Mn at the Σ5 (310)[001] symmetric tilt grain boundary in bcc Mo, 1.27 solute atoms per nm²
functional: DFT (r2SCAN)
remark: this method missed its lab check
ΔE$_{seg}$ of the lowest-energy segregation site vs. the most stable bulk Mo site (negative = favourable): -0.22 eV